Within r2SCAN meta-GGA, the 99Ru Mössbauer spectrum of Fe14RuIr (Cmmm) is found to have a Ru isomer shift relative to Ru metal of -0.09 mm/s, a Ru quadrupole interaction eQV_zz of 0.27 mm/s, a main component V_zz of the EFG tensor at Ru of 3.43 ×10²¹ V/m² and an EFG asymmetry parameter η at the Ru site of 0.26.

Within r2SCAN meta-GGA, the 99Ru Mössbauer spectrum of Ge4La3Pd2Ru2 (Immm) is found to have a Ru isomer shift relative to Ru metal of -0.40 mm/s, a Ru quadrupole interaction eQV_zz of 0.67 mm/s, a main component V_zz of the EFG tensor at Ru of 8.66 ×10²¹ V/m² and an EFG asymmetry parameter η at the Ru site of 0.11.

The 99Ru Mössbauer spectrum of ScZrRuRh (F-43m) was studied in r2SCAN meta-GGA, where its Ru isomer shift relative to Ru metal equals -0.09 mm/s and its Ru quadrupole interaction eQV_zz equals 0.00 mm/s.

The 99Ru Mössbauer spectrum of BMgRu (Cmcm) was studied in r2SCAN meta-GGA, where its Ru isomer shift relative to Ru metal equals -0.27 mm/s, its Ru quadrupole interaction eQV_zz equals -0.36 mm/s, its main component V_zz of the EFG tensor at Ru equals -4.67 ×10²¹ V/m² and its EFG asymmetry parameter η at the Ru site equals 0.06.